Computed values

crystal, case, functional, remark, quadrupole coupling C_Q of ¹⁷O [MHz]
amorphous InGaZnO4 with a low mass density of 4.75 g cm⁻³, "O atom (bonded to 2 In and 1 Zn; 3.25 Å from the defect) at interstitial H (charge -1; as a hydroxyl; nearest metals Ga at 2.4 Å, Zn at 2.7 Å, In at 2.7 Å, In at 2.9 Å and Ga at 2.9 Å)", HSE06 on r2SCAN geometries, "such values missed their lab check; a learned potential made the glass; it may ionize in a larger cell; metals trap two of the electrons, and in HSE06 such forms are almost never as stable as charge +1", 5.29